Calculated properties

With PET-OMat-S (machine-learned potential), we obtain for Zr3InB (Pm-3m) a bulk modulus of 111 GPa.
Calculations on SnZnS2 (Cm) with rVV10 (remark: doubtful: it relaxed to a cell whose proportions differ from the given one's by over 8%; without LO-TO splitting) yield a highest zone-center phonon frequency of 290 cm⁻¹.